DFT results

wurtzite AlN (P6_3mc), aluminum–nitrogen divacancy (V_Al–V_N), charge -1, spin 1/2, about Cs symmetry, nucleus: Al with 4 N at 1.85 to 1.91 Å, 3.03 Å from the atom with the most spin, mean of 2 alike by DD-PBE0 on HSE06 geometries (remark: the isotropic part lacks core polarization) -> ²⁷Al Fermi contact coupling A_iso 11.2 MHz, axial hyperfine coupling constant b of ²⁷Al with A∥ = a + 2b 0.94 MHz
α-Al2O3 (R-3c), In on Al's site, charge +1, spin 1/2, about C1 symmetry, nucleus: Al with 6 O at 1.85 to 1.97 Å, 3.33 Å from the atom with the most spin by HSE06 (remark: the isotropic part lacks core polarization) -> ²⁷Al Fermi contact coupling A_iso -10.0 MHz, axial hyperfine coupling constant b of ²⁷Al with A∥ = a + 2b 0.73 MHz
monoclinic HfO2, aluminum–fluorine defect pair (Al_Hf–F_i), charge -1, spin 1/2, about C1 symmetry, nucleus: Al with 5 O at 1.83 to 2.13 Å, part of the defect, 3.58 Å from the atom with the most spin by DD-PBE0 on HSE06 geometries (remark: this charge is never the stable one; the isotropic part lacks core polarization) -> ²⁷Al Fermi contact coupling A_iso -0.15 MHz, axial hyperfine coupling constant b of ²⁷Al with A∥ = a + 2b 0.32 MHz
α-quartz O2Si (P3_221), aluminum–fluorine defect pair (Al_Si–F_i), charge +1, spin 1/2, about C1 symmetry, nucleus: Al with 4 O at 1.66 to 1.86 Å, part of the defect, 1.74 Å from the atom with the most spin by PBEsol on HSE06 geometries (remark: a lower, rearranged state exists; HSE06, which gave the structure, may spread the hole too far; the isotropic part lacks core polarization) -> ²⁷Al Fermi contact coupling A_iso -20.1 MHz, axial hyperfine coupling constant b of ²⁷Al with A∥ = a + 2b 0.55 MHz